Simulation summary

ordered Sc$_{0.875}$Al$_{0.125}$N (P4/mmm, no. 123); PET-OMAD-S (machine-learned potential); elastic constant C44 168.5 GPa; Poisson's ratio (Hill average) 0.170; longitudinal speed of sound in a polycrystal 9.741 km/s; transverse speed of sound in a polycrystal 6.142 km/s; elastic Debye temperature 909.4 K
AgVF6 (C2/m), +1% uniaxial strain along [010]; DFT-PBEsol; volume 16 Å³ per atom
AgGaP$_2$Se$_2$S$_4$ (P1, no. 1); r²SCAN+D3(BJ); calculated band gap 1.1 eV
HfWGeSi3 (P4mm); hybrid DFT (HSE06); volume 15 Å³ per atom
Hf$_2$SnSSe$_5$ (Cm, no. 8), under uniaxial strain of +2% in the [010] direction; rVV10; lowest optical phonon at the zone centre (negative if imaginary) 37.44 cm⁻¹
HfSnGe$_2$O$_8$ (P2/m, no. 10); DFT-PBEsol (remark: without LO-TO splitting); top optical phonon 792 cm⁻¹
AgScSnO4 (I-4); WC; lowest optical phonon at the zone centre (negative if imaginary) 58.81 cm⁻¹
BaSr$_3$Au$_2$O$_4$I$_2$ (Cm, no. 8); DFT (r2SCAN); static permittivity 8
Sc$_3$In$_3$Ga$_2$N$_8$ (P2/m, no. 10), -2.4% (010) biaxial strain; DFT (r2SCAN); lowest optical phonon at the zone centre (negative if imaginary) 94.63 cm⁻¹; mean electronic relative permittivity 8.247; long-wavelength refractive index (mean over directions) 2.872
InAlB2N4 (Pm); DFT-PBEsol; static permittivity 14
CuAgIn$_4$ (P4/mmm, no. 123); DFT-PBEsol; energy of formation 0.0 eV per atom
InAl3As2Sb2 (R3m); PET-OMAD-S (machine-learned potential); lowest optical phonon at the zone centre (negative if imaginary) 38.94 cm⁻¹
LuIn3GaN5 (R3m); PET-OMAD-S (machine-learned potential) (remark: without LO-TO splitting); top optical phonon 634 cm⁻¹
AgPd2Sn (P4/mmm); PET-OMAD-S (machine-learned potential); volume 16 Å³ per atom
TiWCoCu (Pmmm); DFT (LDA); density of states within about 0.4 eV of the Fermi level 0.863 states/eV per atom
Hf$_2$ZrPtSe$_7$Te (Pm, no. 6); r²SCAN+D3(BJ); energy of mixing from Hf2Zr2Se7Te and Hf2Pt2Se7Te in the Pm structure 24.75 meV/atom